First-principles data

[optB86b-vdW on r2SCAN geometries] TiN (Fm-3m), dissolved Fe, rich limits set by the pure elements or spontaneous vacancies, ignoring other compounds (remark: not checked against measurements): equilibrium activation energy of diffusion as an interstitial, from its most stable site (Ti-rich) = 4.05 eV, equilibrium activation energy of diffusion as an interstitial, from its most stable site (N-rich) = 6.57 eV
[RPBE on r2SCAN geometries] ZrN (Fm-3m), dissolved Cu, rich limits set by the pure elements or spontaneous vacancies, ignoring other compounds (remark: not checked against measurements): equilibrium activation energy of diffusion as an interstitial, from its most stable site (Zr-rich) = 5.40 eV, equilibrium activation energy of diffusion as an interstitial, from its most stable site (N-rich) = 6.41 eV
[RPBE on r2SCAN geometries] orthorhombic TiSi2 (No. 70), Li impurity, chemical-potential range limited by precipitation of the pure elements or by vacancies forming spontaneously, without other compounds as competing phases (remark: not checked against measurements): equilibrium activation energy of diffusion as an interstitial, from its most stable site (Ti-rich) = 2.14 eV, equilibrium activation energy of diffusion as an interstitial, from its most stable site (Si-rich) = 1.75 eV
[r2SCAN] cubic Nb (No. 229), Si impurity (remark: this method missed its lab check): equilibrium activation energy of diffusion as an interstitial, from its most stable site = 2.78 eV
[r2SCAN] cubic HfN (No. 225), Ag impurity, chemical-potential range limited by precipitation of the pure elements or by vacancies forming spontaneously, without other compounds as competing phases (remark: not checked against measurements): equilibrium activation energy of diffusion as an interstitial, from its most stable site (Hf-rich) = 9.03 eV, equilibrium activation energy of diffusion as an interstitial, from its most stable site (N-rich) = 9.91 eV
[RPBE on r2SCAN geometries] IrO2 (P42/mnm), dissolved W, rich limits set by the pure elements or spontaneous vacancies, ignoring other compounds (remark: not checked against measurements): equilibrium activation energy of diffusion as an interstitial, from its most stable site (Ir-rich) = 6.80 eV, equilibrium activation energy of diffusion as an interstitial, from its most stable site (O-rich) = 8.62 eV
[RPBE on r2SCAN geometries] hexagonal MoC (No. 187), Al impurity, chemical-potential range limited by precipitation of the pure elements or by vacancies forming spontaneously, without other compounds as competing phases (remark: not checked against measurements): equilibrium activation energy of diffusion as an interstitial, from its most stable site (Mo-rich) = 4.59 eV, equilibrium activation energy of diffusion as an interstitial, from its most stable site (C-rich) = 4.96 eV
[optB86b-vdW on r2SCAN geometries] hexagonal TaSi2 (No. 180), Au impurity, chemical-potential range limited by precipitation of the pure elements or by vacancies forming spontaneously, without other compounds as competing phases (remark: not checked against measurements): equilibrium activation energy of diffusion as an interstitial, from its most stable site (Ta-rich) = 4.95 eV, equilibrium activation energy of diffusion as an interstitial, from its most stable site (Si-rich) = 4.27 eV
[PBEsol on r2SCAN geometries] trigonal Ta2N (No. 162), Mo impurity, chemical-potential range limited by precipitation of the pure elements or by vacancies forming spontaneously, without other compounds as competing phases (remark: not checked against measurements; a lower, disordered structure isn't counted; this route is in doubt): equilibrium activation energy of diffusion as an interstitial, from its most stable site (Ta-rich) = 8.14 eV, equilibrium activation energy of diffusion as an interstitial, from its most stable site (N-rich) = 9.73 eV
[r2SCAN] hexagonal WC (No. 187), Mg impurity, chemical-potential range limited by precipitation of the pure elements or by vacancies forming spontaneously, without other compounds as competing phases (remark: not checked against measurements): equilibrium activation energy of diffusion as an interstitial, from its most stable site (W-rich) = 7.97 eV, equilibrium activation energy of diffusion as an interstitial, from its most stable site (C-rich) = 8.43 eV
[PBEsol on r2SCAN geometries] cubic Ta (No. 229), Ag impurity (remark: the same calculation in r2SCAN missed its lab check): equilibrium activation energy of diffusion as an interstitial, from its most stable site = 4.89 eV
[PBEsol on r2SCAN geometries] orthorhombic NiSi (No. 62), Ti impurity, chemical-potential range limited by precipitation of the pure elements or by vacancies forming spontaneously, without other compounds as competing phases (remark: not checked against measurements): equilibrium activation energy of diffusion as an interstitial, from its most stable site (Ni-rich) = 4.49 eV, equilibrium activation energy of diffusion as an interstitial, from its most stable site (Si-rich) = 3.81 eV
[PBEsol on r2SCAN geometries] TiC (Fm-3m), dissolved Pt, rich limits set by the pure elements or spontaneous vacancies, ignoring other compounds (remark: not checked against measurements): equilibrium activation energy of diffusion as an interstitial, from its most stable site (Ti-rich) = 6.68 eV, equilibrium activation energy of diffusion as an interstitial, from its most stable site (C-rich) = 7.35 eV
[r2SCAN] cubic TaC (No. 225), Ti impurity, chemical-potential range limited by precipitation of the pure elements or by vacancies forming spontaneously, without other compounds as competing phases (remark: not checked against measurements): equilibrium activation energy of diffusion as an interstitial, from its most stable site (Ta-rich) = 11.55 eV, equilibrium activation energy of diffusion as an interstitial, from its most stable site (C-rich) = 12.18 eV
[PBEsol on r2SCAN geometries] orthorhombic MoN (No. 62), Cu impurity, chemical-potential range limited by precipitation of the pure elements or by vacancies forming spontaneously, without other compounds as competing phases (remark: not checked against measurements; the perfect host can distort, which makes this less sure; this route is in doubt): equilibrium activation energy of diffusion as an interstitial, from its most stable site (Mo-rich) = 6.10 eV, equilibrium activation energy of diffusion as an interstitial, from its most stable site (N-rich) = 7.17 eV
[RPBE on r2SCAN geometries] hexagonal Hf (No. 194), Ru impurity (remark: the same calculation in r2SCAN missed its lab check; this route is in doubt): equilibrium activation energy of diffusion as an interstitial, from its most stable site = 1.76 eV
[RPBE on r2SCAN geometries] hexagonal NbN (No. 187), Cu impurity, chemical-potential range limited by precipitation of the pure elements or by vacancies forming spontaneously, without other compounds as competing phases (remark: not checked against measurements): equilibrium activation energy of diffusion as an interstitial, from its most stable site (Nb-rich) = 6.84 eV, equilibrium activation energy of diffusion as an interstitial, from its most stable site (N-rich) = 8.75 eV
[PBEsol on r2SCAN geometries] cubic W (No. 223), Cu impurity (remark: the same calculation in r2SCAN missed its lab check): equilibrium activation energy of diffusion as an interstitial, from its most stable site = 5.30 eV
[r2SCAN] W2C (P-31m), dissolved Ru, rich limits set by the pure elements or spontaneous vacancies, ignoring other compounds (remark: not checked against measurements): equilibrium activation energy of diffusion as an interstitial, from its most stable site (W-rich) = 5.25 eV, equilibrium activation energy of diffusion as an interstitial, from its most stable site (C-rich) = 5.29 eV
[PBEsol on r2SCAN geometries] HfB2 (P6/mmm), dissolved Ru, rich limits set by the pure elements or spontaneous vacancies, ignoring other compounds (remark: not checked against measurements; may not be converged with the cell's size; this route is in doubt): equilibrium activation energy of diffusion as an interstitial, from its most stable site (Hf-rich) = 7.62 eV, equilibrium activation energy of diffusion as an interstitial, from its most stable site (B-rich) = 10.85 eV